Formula & Symmetry & Theory & Volume [Å³ per atom] \\
\hline
GeSb2Te4 & R3m & DFT (LDA) & 30.3 \\